Simulation summary

| formula | space group | theory | remark | In<sub>2</sub>SSe<sub>2</sub>–Ga<sub>2</sub>SSe<sub>2</sub> mixing energy (I41md endmembers as reference) [meV/atom] |
|---|---|---|---|---|
| InGa<sub>3</sub>S<sub>2</sub>Se<sub>4</sub> | Cm, monoclinic | HISS | doubtful: it includes the strain energy of another functional's geometry | 0.752 |